First-principles data

* reaction MoH2(EtCp)2* → MoH2(EtCp)* + (EtCp)* on Mo(110) precovered with 9.1 CO per nm², 1.75 nm² cell: rev-vdW-DF2 (remark: this method missed its lab check on clean surfaces' barriers; the barrier may be far too high, as the path may not begin at the reactant's lowest pose; the barrier may be far too high, as the top wasn't joined to the reactant; no saddle, as the path falls straight to the products) energy of the proposed path's top relative to the gas-phase reactant -2.20 eV